Calculated properties

Crystal	Symmetry	System	Functional	Remark	Result
the gas-phase protolysis Ru(CH3)Cp(CO)2 + CH3OH → Ru(CH3O)Cp(CO)2 + CH4	-	-	PW6B95-D3(BJ)//ωB97X-D3(BJ)	the same calculation in ωB97M-V missed its lab check on transition metals' reaction enthalpies	molar reaction enthalpy Δ<sub>r</sub>H at T = 298 K 1.3 kJ/mol
clean Si(001)-2x1 with its in-plane lattice constant changed by −1.5%	-	reaction PH3(g) → PH2* + H* (dissociative adsorption) at the two atoms of one dimer (bare Si and bare Si), 2.29 nm² cell	HSE06-D3(BJ)//r²SCAN+rVV10	r2SCAN+rVV10 missed its lab check on barriers	E<sub>a</sub> from the adsorbed state 0.84 eV; energy of the transition state above the separated reactants -0.60 eV; reverse activation barrier E<sub>a</sub>(rev) 1.80 eV
substrate-free ZrO<sub>2</sub> film with a thickness of 8 cation layers, cut parallel to the (011) plane of the polar Pca21 crystal	-	polar axis c, with 1 × (O replaced by N on the positive face and O replaced by F on the negative face) per 38 Å² cell	HSE06 on r²SCAN+rVV10 geometries	not checked against measurements	γ<sub>surf</sub> (mean of both faces, relative to the crystal and free HF and NH3 and H2O at 0 K) 1.58 J/m2; energy relative to the bulk monoclinic (P21/c) phase and free HF and NH3 and H2O at 0 K 530.1 meV per cation; energy of the parent bulk crystal relative to the bulk monoclinic (P21/c) phase 62.7 meV per cation; vacuum level offset ΔE<sub>vac</sub> (positive polar face minus negative polar face) 0.02 eV
amorphous phase of InGaZnO<sub>4</sub> (270 K/ps quench)	-	O atom (of those within 4 Å) whose 1s level changes most at interstitial H (charge -1)	HSE06 on r²SCAN geometries	such values missed their lab check; a learned potential made the glass; some sites aren't minima in HSE06; some sites include a lasting rearrangement of the glass; most sites probably have a lower form	mean magnitude of the ¹⁷O quadrupolar coupling constant C_Q over the 3 sites coordinated by 1 In and 2 Ga 5.58 MHz; size of the quadrupole coupling C_Q of ¹⁷O (mean over the 4 sites where it's bonded to 1 In, 1 Ga and 1 Zn) 5.87 MHz; size of the quadrupole coupling C_Q of ¹⁷O (mean over the 4 sites where it's bonded to 1 In, 1 Ga and 2 Zn) 2.74 MHz
aniline adsorbed on GaN(0001), with NH2 on three in four of the top Ga atoms and NH3 on the rest	-	coverage 0.95 per nm², intact	RPBE-D3//r²SCAN+rVV10	not checked against measurements; the slab has an unscreened polarization field	E<sub>ads</sub> (negative for stable adsorption) -0.63 eV
R3m-phase InGaZnO<sub>4</sub> doped on the Zn site at Sn/(Sn + Zn) = 25 at.% (3.1×10²¹ Sn atoms/cm³)	-	crystal with Ga and Zn in separate layers, periodic array of neutral dopants, at the undoped r2SCAN lattice, no spin-orbit coupling	HSE06 on r²SCAN geometries	not checked against measurements; the conduction band edge is ill-defined	shift with doping of the lowest-lying state of the split conduction band minimum (CBM) -1.210 eV; spectral weight (split conduction band edge, lowest level) 74 %; ΔE<sub>C</sub> on doping, 2nd-lowest sublevel of the split edge 1.598 eV; spectral weight of the second-lowest level of the split conduction band edge 25 %
4H-SiC	P63mc	interstitial P, 4H polytype, charge +3, no free-carrier scattering, 1e20 defects/cm³, averaged over directions	r²SCAN + T-matrix and Boltzmann transport	this method missed its lab check on dopants that give free carriers; the defect's scattering is probably a little low	reduction in lattice thermal conductivity at room temperature 42 %; 1/κ<sub>defective</sub> − 1/κ<sub>pristine</sub> at room temperature 1.7 m K/kW
gas-phase ion-pair formation e⁻ + WCp → W⁺ + Cp⁻ + e⁻	-	-	ωB97M-V//ωB97X-D3(BJ)	not checked against measurements; a ground state's spin is unsure; a structure keeps a stray imaginary mode	thermodynamic energy threshold E<sub>thr</sub> at 0 K 9.17 eV
the aqueous cleavage of the Si-C bond of SiF3-CH2SiH3 (a cluster model of SiC or SiCO) by water	-	3 further explicit waters, in pure water, associative path	r²SCAN-D4/SMD//B3LYP-D4	this method missed its lab check	Gibbs energy change ΔG for forming the prereaction complex from the separated reactants at 25 °C 18.0 kJ/mol; Gibbs free energy change at 25 °C from the separated reactants to transition state 1 (Si-O bond-forming step) 32.4 kJ/mol; ΔG(INT1, adduct) at 25 °C relative to separated reactants 17.9 kJ/mol; TS2 free energy referenced to the free reactants (H-transfer step, T = 25 °C) 18.6 kJ/mol; Gibbs free energy of the second intermediate (adduct) relative to the separated reactants at 25 °C 17.2 kJ/mol; Gibbs energy of the third transition state relative to the separated reactants (Si-C breaks and H transfer, 25 °C) 131.9 kJ/mol
the reaction HCOOH* → COOH* + H* on Mo(110) precovered with 10.7 O per nm²	-	1.12 nm² cell	harmonic transition-state theory on rev-vdW-DF2	this method missed its lab check on clean surfaces' barriers; the layer has a lower arrangement that the search missed; the barrier may be far too high, as the path may not begin at the reactant's lowest pose; counts from the reactant's rearranged layer; the top may be too high, as its layer is in a higher form than the reactant's; any barrier to entering the layer is left out	log10 γ (reaction probability per gas-phase collision with the surface, no blocking by the layer, 300 °C) -0.8
gas-phase reaction of RhCl(CO)<sub>2</sub> with NH<sub>3</sub> giving the oxidative-addition product RhH(NH<sub>2</sub>)Cl(CO)<sub>2</sub>	-	-	PBE0-D3(BJ)//ωB97X-D3(BJ)	the same calculation in ωB97M-V missed its lab check on activation energies	Δ‡H at 298 K (singlet PES, referenced to separated reactants) 52.7 kJ/mol
aqueous Ge–Ge hydrolysis of the germanium model cluster Ge(OH)<sub>3</sub>–GeH<sub>3</sub>	-	3 further explicit waters, in pure water, associative path	LC-ωPBE-D3(BJ)/SMD//B3LYP-D4	this method missed its lab check; in ωB97M-V/SMD it lies below a neighboring minimum, so is no barrier from that side	Gibbs free energy of the first transition state (Ge-O bond formation and 2 H transfers) relative to the separated reactants at 25 °C 82.9 kJ/mol